Simulation summary

Within r²SCAN, S4 Se1 Sr6 Te1 in C2/m (remark: doubtful) is found to have an electron effective mass of 0.41 m_0. Within revTPSS, ScPb2TaO6 in P4/mmm (remark: doubtful) is found to have a hole effective mass mh* harmonically averaged over directions of 0.471 m_0. Within GGA-PBEsol, TaNbPd6 intermetallic in P21/m (at 8 GPa) is found to have an electronic DOS in a window of about ±0.4 eV centered on the Fermi energy of 0.537 states/eV per atom. Within r²SCAN, vanadium iron sulfide (VFe5S8) in Pm is found to have a calculated VBM–CBM gap of 0.00 eV.